Compound, Space group, Theory, Remark, Computed band gap [eV]
FeCo3Ru4Ni6, "Pm, monoclinic", HSE, doubtful: the cell isn't fully relaxed, 0.0
SrMg3SnN4, "Cm, monoclinic", HSE, -, 2.1